First-principles data

When cubic double perovskite strontium chromium rhenium oxide is calculated with GGA-PBE (remark: doubtful), the density of states within about 0.2 eV of the Fermi level is 0.240 states/eV per atom, the spin polarisation near the Fermi level is -99.63 % and the largest spin moment on one atom is 1.926 μB.

We ran GGA-PBEsol on SnGeSi2O8 (space group Imm2) (5 GPa) and found that its hole mass (harmonic mean over directions) is 1.285 m_e.